DFT results

With r2SCAN meta-GGA, we obtain for Mn$_{3}$Al$_{5}$ (I4/mmm, no. 139) a mass per unit volume of 4.42 g cm⁻³, an E$_{hull}$ (compound itself excluded from the hull) of -10 meV/atom, a cohesive energy of 3.74 eV/atom and a DOS at E$_{F}$ of 0.29 per eV per atom. Calculations on EuBe$_{3}$Al$_{2}$O$_{7}$ (R3m, no. 160) with HSE06 hybrid DFT yield a Heyd–Scuseria–Ernzerhof (HSE06) energy gap E$_{g}$ of 3.24 eV. With HSE06 hybrid DFT, we obtain for Rb$_{2}$AgAsS$_{4}$ (P$\bar{1}$, no. 2) a calculated lowest direct bandgap of 2.72 eV. Calculations on Rb$_{2}$CuCl$_{4}$ (Cmce, no. 64) with a test of r²SCAN's magnetic order (no splitting calculated) yield an average altermagnetic splitting ⟨ΔE⟩ from HSE06 of 0.000 eV.